formula	symmetry	system	functional	QTAIM charge of the Ca atom with the defect in the -1 charge state [e]
ordered AlSb0.125As0.875	F-43m, no. 216	Ca_Al defect, ordered-alloy host, Wyckoff position 16e, coordinated by 4 As atoms (mean bond length 2.48 Å)	r²SCAN	1.42